First-principles data

[r²SCAN] F4K2Mg in No. 139: conduction-band density-of-states effective mass = 0.57 m_e, effective DOS N_c (T = 300 K) = 1.1e+19 cm⁻³, E_CB2 − E_CB1 = 2.40 eV, hole mass = 9.1 m_e, hole DOS effective mass = 11 m_e, N_v at 300 K = 9e+20 cm⁻³
[r²SCAN] CoGa5 in No. 140: V_zz(Co) = -0.81 ×10²¹ V/m², asymmetry parameter η of the Co EFG tensor = 0.00, magnitude of the Co quadrupole coupling constant = 8.22 MHz, highest nuclear quadrupole resonance frequency of cobalt = 1.76 MHz